{"compound": "a free-standing (112) film of 3 cation layers cut from tetragonal (P42/nmc) HfO2", "system": "indexed on a 3.6 × 3.6 × 5.2 Å cell, bare, held to its symmetry", "method": "r2SCAN+rVV10", "remark": "not checked against measurements; keeps its phase only while its symmetry is held", "mean Bader charge of the cations in cation layer 1, counted inward from the surface and averaged over the two faces [e]": 2.58, "mean Bader charge of the cations in cation layer 2, counted inward from the surface and averaged over the two faces [e]": 2.60}
{"compound": "non-crystalline In–Ga–Zn oxide with [In]:[Ga]:[Zn] = 2:1:1", "system": "O atom (of a hydroxyl; neighbours In at 2.14 Å (which has 5 O), In at 2.35 Å (6 O), In at 2.41 Å (6 O); H at 0.976 Å; 0.98 Å from the defect) at interstitial H (charge -1; as a hydroxyl; nearest metals In at 2.4 Å, In at 2.6 Å, Zn at 2.6 Å, In at 2.6 Å and In at 3.3 Å)", "method": "LAK ΔSCF on r2SCAN geometries", "remark": "a learned potential made the glass; it may ionize in a larger cell; metals trap two of the electrons, and in HSE06 such forms are almost never as stable as charge +1; without the cell's charged background, about 0.2 eV higher per unit of positive charge", "ΔBE(O 1s) relative to the O mean in the defect-free film [eV]": 0.88}
{"compound": "amorphous InGaZnO4", "system": "O atom (neighbours Ga at 1.84 Å (which has 4 O), Zn at 1.89 Å (2 O), Zn at 1.98 Å (4 O); 3.25 Å from the defect) at an O vacancy holding one H (charge +1; as H on metal; the missing O was bonded to 1 Ga and 2 Zn; nearest metals Zn at 1.8 Å, Zn at 2.6 Å, Ga at 3.5 Å, Zn at 3.6 Å and Zn at 3.6 Å)", "method": "HSE06 ΔSCF on r2SCAN geometries", "remark": "not checked against measurements; a learned potential made the glass; includes a lasting rearrangement of the glass; without the cell's charged background, about 0.2 eV higher per unit of positive charge", "ΔBE(O 1s) relative to the O mean in the defect-free film [eV]": 0.74}
{"compound": "NiSi", "space_group": "Pnma, No. 62", "system": "freestanding 0.67 nm thick membrane with (010) surface orientation, made, 4 atomic layers, with 3.5 N atoms/nm² adsorbed in an ordered layer on the top face", "method": "PBEsol on rescaled r2SCAN geometries", "remark": "this method missed its lab check on elements' work functions", "WF (avg. of top and bottom faces) [eV]": 4.79}
{"compound": "Co at an Al site of the [001] Σ5 (310) symmetric tilt grain boundary in θ-CuAl2", "system": "one solute atom per 0.91 nm²", "method": "r2SCAN meta-GGA", "remark": "not checked against measurements", "segregation energy at the most stable site, relative to a substitutional site in bulk CuAl2 (negative = favorable segregation) [eV]": -0.83}
{"compound": "gas-phase ion-pair formation e⁻ + GaMeF2 → GaF2⁻ + CH3⁺ + e⁻", "method": "CCSD(T)//ωB97X-D3(BJ)", "remark": "not checked against measurements", "0 K thermochemical threshold energy [eV]": 10.28}
{"compound": "zinc-blende InP", "system": "Sb dopant on an In site, charge +1, 1 unpaired electron, no free-carrier scattering", "method": "PBEsol (partly with r2SCAN force constants) + T-matrix and Boltzmann transport", "remark": "the same calculation in r2SCAN missed its lab check on dopants that give free carriers; the defect's scattering is probably a little low; leaves out scattering by the defect's spin or reorientation; from a small supercell, whose images affect the defect strongly", "threshold defect concentration (10% decrease in lattice thermal conductivity κ_lat, 300 K) [cm^-3]": 1.8e+18, "threshold defect concentration (50% decrease in lattice thermal conductivity κ_lat, 300 K) [cm^-3]": 4.6e+19}
{"compound": "single gas-phase pair of neutral K and Kr atoms", "system": "lowest electronic state found, the interaction energy over the bare nuclei's repulsion", "method": "scalar-relativistic r2SCAN", "remark": "not checked against measurements", "screening function at an interatomic distance of 0.25 Å": 0.192, "screening function at an interatomic distance of 0.3 Å": 0.150, "screening function at an interatomic distance of 0.35 Å": 0.121, "screening function at an interatomic distance of 0.4 Å": 0.0999, "screening function at an interatomic distance of 0.45 Å": 0.0806, "screening function at an interatomic distance of 0.5 Å": 0.0649}
{"compound": "M-phase (P21/c) ZrO2 (011) film with 5 layers of metal ions and vacuum on both sides", "system": "bare", "method": "LDA on r2SCAN+rVV10 geometries", "remark": "not checked against measurements", "γ_surf (mean of both faces) [J/m^2]": 1.88, "ΔE_tot w.r.t. the bulk P21/c phase [meV per cation]": 888.1, "magnitude of the vacuum-level step across the film [eV]": 0.36}
{"compound": "dielectric stack of HfO2 on nitrided SiO2 on the (001) surface of silicon", "system": "O atom (bonded to 2 Si at 1.65 to 1.71 Å with an angle of 142°; 2.9 Å from the defect's centre; 1.2 Å into the amorphous SiO2 from the Si/SiO2 interface at the channel's upper face) at a Si dangling bond (backed by three Si) (charge 0; spin moment 1 μB; 1.1 Å into the Si from the Si/SiO2 interface at the channel's upper face) in a stack", "method": "PBEsol ΔSCF on HSE06 geometries", "remark": "atoms' shifts narrowly missed their lab check; one small model of the interface", "initial-state part of the O 1s shift (relative to the mean line inside the amorphous SiO2 on the channel's upper face without the defect) [eV]": 0.30, "final-state (screening) part of the O 1s shift (relative to the mean line inside the amorphous SiO2 on the channel's upper face without the defect) [eV]": -1.03}
{"compound": "bare (110) face of tungsten", "system": "reaction Hf(NMe2)4 → C8H23HfN4* + H* (by C-H scission; Hf(NMe2)4 = tetrakis(dimethylamido)hafnium) at a full inhibitor layer of thiophene (bound by thiophene → C4H4S*; 2.7 per nm²), less one molecule per cell,, 1.48 nm² cell, gas at 10 Pa", "method": "transition-state theory on r2SCAN+rVV10", "remark": "not checked against measurements; with estimated vibrations", "Ea(from adsorbed state, 250 °C) in the Arrhenius rate law [eV]": 0.47, "log10 of the frequency factor for reaction of the adsorbed molecule in s⁻¹ at 250 °C": 8.5, "log10(k/s⁻¹) from the adsorbed state at 250 °C": 4.0, "log kb (base 10, backward reaction, s⁻¹) at 250 °C": 1.6, "log10 of the reaction probability per surface collision at 250 °C": -5.4}
{"compound": "gaseous WF(NH2)", "system": "name: amidofluorotungsten", "method": "B2GP-PLYP-D3(BJ)//ωB97X-D3(BJ)", "remark": "the singlet is spin-contaminated, so the true gap is probably about twice this; a ground state's spin is unsure", "Eel(S = 0) − Eel(S = 1) [eV]": 0.28}
{"compound": "a free-standing (-111) film of 6 cation layers cut from monoclinic (P21/c) ZrO2", "system": "bare, doped with 1 Al for Zr and 1 interstitial H per 44 Å² cell, dopants in the second cation layer", "method": "one-shot HSE06 on r2SCAN+rVV10 orbitals and geometries", "remark": "not checked against measurements", "Al doping energy ΔE with uptake of corundum Al2O3 and H2O and release of m-ZrO2 [eV per Al]": 0.992}
{"compound": "(101) surface of α-cristobalite SiO2 with a single-silanol density of 4.9 nm⁻²", "system": "C atom (in C13H17Hf; bonded to H, 2 C and Hf; one of 8 alike) of the adsorbed product of the step O-H* + Hf(MeCp)2Me(OMe) → O-Hf(MeCp)2Me* + MeOH, coverage 0.61 per nm²", "method": "PBEsol ΔSCF on r2SCAN+rVV10 geometries", "remark": "its lab check passed, but had no case like this; the product may have lower forms", "C 1s core-electron binding energy (CEBE) from the adsorbate-free substrate's vacuum level on a scale anchored to one measured line [eV]": 290.07}
{"compound": "bare NiAl(110)", "system": "Cl atom (in Cl3Si; bonded to Si; one of 2 alike) of reacted SiCl4 (split into Cl3Si (on Al and Ni) and Cl (on Al and Ni)), coverage 1.08 per nm²", "method": "PBEsol ΔSCF on r2SCAN+rVV10 geometries", "remark": "not checked against measurements; other products may be lower", "Cl 2p3/2 binding energy plus the adsorbate-free surface's work function minus the 2p3/2 binding energy of Cl bonded to Si in gaseous SiCl4 [eV]": -2.77}
{"compound": "wurtzite AlN with Ca on 8.33% of the cation sites and Hf on 8.33% of the cation sites", "system": "(0001) film at -2% biaxial strain, one quasi-random Al40Ca4Hf4N48 cell, single domain", "method": "r2SCAN+rVV10", "remark": "not checked against measurements", "elastic stiffness coefficient c11 (Voigt notation) [GPa]": 356, "elastic stiffness coefficient c12 (Voigt notation) [GPa]": 160, "elastic stiffness coefficient c13 (Voigt notation) [GPa]": 123, "elastic stiffness coefficient c33 (Voigt notation) [GPa]": 339, "elastic stiffness coefficient c44 (Voigt notation) [GPa]": 90}
{"compound": "N2 adsorbed on F-precovered Rh(111) with 11.9 F atoms per nm²", "system": "1.01 nm² cell", "method": "r2SCAN+rVV10//rev-vdW-DF2", "remark": "the same calculation in rev-vdW-DF2 missed its lab check on clean surfaces; the slab's lower magnetic state isn't used", "chemisorption or physisorption energy (negative if bound) [eV]": -0.63, "weakening of adsorption relative to the clean surface (positive if weaker) [eV]": 0.13}
{"compound": "single gas-phase pair of neutral Ca and Mn atoms", "system": "lowest electronic state found, head-on collision, by centre-of-mass energy", "method": "scalar-relativistic ωB97M-V", "remark": "not checked against measurements", "turning-point distance for a collision energy of 1 eV [angstrom]": 2.659, "turning-point distance for a collision energy of 3 eV [angstrom]": 1.920, "turning-point distance for a collision energy of 10 eV [angstrom]": 1.452, "turning-point distance for a collision energy of 30 eV [angstrom]": 1.183, "turning-point distance for a collision energy of 100 eV [angstrom]": 0.911, "turning-point distance for a collision energy of 300 eV [angstrom]": 0.695}
{"compound": "Mo3Si", "space_group": "Pm-3n, No. 223", "system": "Cl dopant on a Si site", "method": "r2SCAN meta-GGA", "remark": "not checked against measurements", "relative formation energy of Cl (most stable site = 0) under extreme Mo-rich conditions, at which a native defect forms at no energy cost [eV]": 0.00, "relative formation energy of Cl (most stable site = 0) under extreme Si-rich conditions, at which a native defect forms at no energy cost [eV]": 2.51, "ΔEf relative to the most stable Cl site (midpoint chemical potentials) [eV]": 0.56}
{"compound": "gaseous GaMe(NMe2)2", "system": "name: bis(dimethylamido)(methyl)gallium", "method": "PBE0-D3(BJ)//ωB97X-D3(BJ)", "remark": "not checked against measurements", "adiabatic ionization energy (AIE) [eV]": 7.11}
{"compound": "gas-phase reaction Zr(NMe2)3(OEt) → Zr(NMe2)2(OEt) + NMe2", "method": "a collision-limit estimate on CCSD(T)//PBE0-D3(BJ)", "remark": "not checked against measurements", "upper-limit estimate of log10(k∞ / s⁻¹) at T = 200 °C": -21.3, "upper-limit estimate of log10(k∞ / s⁻¹) at T = 300 °C": -14.3, "upper-limit estimate of log10(k∞ / s⁻¹) at T = 400 °C": -9.3}
{"compound": "La7Ni16", "space_group": "I-42m, No. 121", "system": "r2SCAN structure", "method": "HSE06 + Boltzmann transport with a constant mean free path", "remark": "the same calculation in r2SCAN missed its lab check", "apparent carrier conc. n_Hall at 295 K (from magnitude of avg. RH) [×10²² cm⁻³]": 0.582, "ratio of Hall mobility to mean free path (in nm) at 295 K [cm²/(V s)]": 3.26}
{"compound": "the gas-phase reaction Ga(iPr)3 + HF → Ga(iPr)2F + C3H8", "method": "r2SCAN-D4//PBE0-D3(BJ)", "ΔH_rxn at 298 K [kJ/mol]": -143.4}
{"compound": "Ir2Si-terminated MnP-type IrSi(101) / 7 atomic planes of N-terminated rock-salt TiN(111) / Ir2Si-terminated MnP-type IrSi(101) junction", "system": "listed from the bottom up, matched at 4:14:4 surface cells, strained by up to 1.5%, each crystal's close-packed rows turned from the last one's by 9° then 9°, the two leads aligned", "method": "RPBE", "remark": "the same calculation in r2SCAN missed its lab check; an idealized interface", "work of adhesion (between the lower IrSi and the TiN) [J/m²]": 1.30, "work of adhesion of the top IrSi on TiN [J/m^2]": 1.27}